wurtzite aluminum nitride (P6₃mc), Li-Sc pair (Li_Al–Sc_Al), charge -1, spin 1/2, about Cs symmetry, nucleus: N with 3 Al at 1.84 to 1.89 Å, 1 Li at 1.98 Å and 1 Sc at 2.78 Å, 3.35 Å from the atom with the most spin | PBEsol on HSE06 geometries | ¹⁴N isotropic hyperfine coupling constant 1.97 MHz | ¹⁴N anisotropic hyperfine constant b (A∥ = a + 2b) 1.77 MHz | quadrupolar coupling constant CQ for nitrogen-14 1.04 MHz | atomic spin population (Voronoi partitioning) 0.035 electrons
h-BN (P63/mmc), Al on B's site next to a vacancy of N, at the measured lattice, charge 0, spin 1/2, about C2 symmetry, nucleus: N with 3 B at 1.43 to 1.46 Å, 1.43 Å from the atom with the most spin, mean of 2 alike | PBEsol on HSE06 geometries | ¹⁴N isotropic hyperfine coupling constant 1.78 MHz | ¹⁴N anisotropic hyperfine constant b (A∥ = a + 2b) 0.78 MHz | quadrupolar coupling constant CQ for nitrogen-14 -0.36 MHz | atomic spin population (Voronoi partitioning) 0.006 electrons
wurtzite gallium(III) nitride (P6₃mc), Fe-Sn pair (Fe_Ga–Sn_Ga), charge +1, spin 5/2, about Cs symmetry, nucleus: N with 3 Ga at 1.95 Å and 1 Fe at 1.96 Å, 1.96 Å from the atom with the most spin, mean of 2 alike | PBEsol on HSE06 geometries | ¹⁴N isotropic hyperfine coupling constant 4.03 MHz | ¹⁴N anisotropic hyperfine constant b (A∥ = a + 2b) 0.96 MHz | quadrupolar coupling constant CQ for nitrogen-14 -0.71 MHz | atomic spin population (Voronoi partitioning) 0.205 electrons